DFT-r2SCAN predicts that CrNa$_{2}$NbO$_{4}$ [P6$_{3}$/mmc] has a cell volume per atom of 10.5 Å^3/atom. DFT-PBE gives Al$_{2}$NiSiY [I4/mmm] a cell volume per atom of 16.7 Å^3/atom. r²SCAN+D4 gives Cd$_{3}$ISbSe$_{4}$ [P6$_{3}$mc] a cell volume per atom of 30.1 Å^3/atom. DFT-PBE predicts that HfReOs [Cmcm] has a cell volume per atom of 17.1 Å^3/atom.